Computed values

We ran PBEsol on HSE06 geometries on a Ni(C) center in diamond (C) (charge -1, spin 3/2, about Td symmetry, nucleus: C with 4 C at 1.52 to 1.54 Å, 5.05 Å from the atom with the most spin, mean of 12 alike) and found that its isotropic HFCC for ¹³C is 1.20 MHz, its dipolar ¹³C hyperfine coupling constant T (A∥ = a_iso + 2T) is 0.33 MHz and its integrated spin magnetization in the atom's Voronoi volume is 0.005 electrons.